crystal; system; method; remark; E_a (from the adsorbed state) [eV]; saddle-point energy relative to the reactant asymptote [eV]; backward barrier from an intermediate [eV]; overall ΔE‡ including the desorption step (greatest rise from any state to any that follows it) [eV]
α-cristobalite SiO2(101) with 4.9 single silanols per nm²; "reaction O-W(NtBu)2(NMe2)* + NH3 → O-W(NtBu)2(NH2)* + HNMe2 (co-reactant's ligand exchange; following O-H* + W(NtBu)2(NMe2)2 → O-W(NtBu)2(NMe2)* + HNMe2; the grafted W is bonded to one O of the surface), 1.63 nm² cell"; rev-vdW-DF2//r2SCAN+rVV10; "r2SCAN+rVV10 missed its lab check on barriers; a higher saddle may lie on the way"; 0.94; 0.25; 0.07; 1.21